Computed values

In5P3Te3 (Cm) | r2SCAN+rVV10 | rigidity modulus: 23 GPa | Young modulus: 59 GPa
IrMo₃ (Pm-3n, cubic) | PBEsol | rigidity modulus: 120 GPa | Young modulus: 319 GPa
Cu5Au6 (Immm) | r2SCAN | rigidity modulus: 21 GPa | Young modulus: 61 GPa
CoPd₂Te₂ (Ibam, orthorhombic) | r2SCAN | rigidity modulus: 40 GPa | Young modulus: 107 GPa
C₃Hg₂Ti₅ (R-3m, rhombohedral) | r2SCAN | rigidity modulus: 91 GPa | Young modulus: 228 GPa
MoPZr (P-62m, hexagonal) | r2SCAN | rigidity modulus: 121 GPa | Young modulus: 304 GPa
BiClO₂Sn (I4mm, tetragonal) | r2SCAN+rVV10 | rigidity modulus: 29 GPa | Young modulus: 73 GPa
Fe13Sn3 (Pm-3m) | r2SCAN | rigidity modulus: 47 GPa | Young modulus: 128 GPa
ordered GeTe₀.₁₂₅Se₀.₈₇₅ (P-1, triclinic) | r2SCAN+D4 | rigidity modulus: 18 GPa | Young modulus: 43 GPa
RuZr₃ (P4/mmm, tetragonal) | r2SCAN | rigidity modulus: 59 GPa | Young modulus: 152 GPa
Sm4Mg3Al (R-3m) | r2SCAN | rigidity modulus: 25 GPa | Young modulus: 64 GPa
Cu2MgO4 (I41/amd) | r2SCAN | rigidity modulus: 29 GPa | Young modulus: 79 GPa
rubidium aluminate (I-42d, tetragonal) | r2SCAN | rigidity modulus: 30 GPa | Young modulus: 79 GPa
LiN₄Ti₄ (I4/m, tetragonal) | r2SCAN+rVV10 | rigidity modulus: 136 GPa | Young modulus: 330 GPa
Cs2SeS (Imm2) | r2SCAN | rigidity modulus: 3 GPa | Young modulus: 9 GPa
SiTi₂ (P-62m, hexagonal) | r2SCAN | rigidity modulus: 89 GPa | Young modulus: 222 GPa
ordered inverse spinel dimagnesium titanate | r2SCAN | rigidity modulus: 79 GPa | Young modulus: 203 GPa
AsZnZr₂ (P2₁/m, monoclinic) | r2SCAN | rigidity modulus: 77 GPa | Young modulus: 192 GPa
IrVSb4C6O6F26 (P1) | r2SCAN+rVV10 | rigidity modulus: 6 GPa | Young modulus: 15 GPa
AlB₁₄Ni₂₀ (Fm-3m, cubic) | r2SCAN | rigidity modulus: 105 GPa | Young modulus: 279 GPa
NiSi31B16P16 (C2) | r2SCAN | rigidity modulus: 97 GPa | Young modulus: 231 GPa
CaRhSi₃ (I4mm, tetragonal) | r2SCAN | rigidity modulus: 40 GPa | Young modulus: 107 GPa
CuO₆Ru₂ (P321, trigonal) | r2SCAN | rigidity modulus: 107 GPa | Young modulus: 278 GPa
MgTi (Cmme) | PBEsol | rigidity modulus: 30 GPa | Young modulus: 78 GPa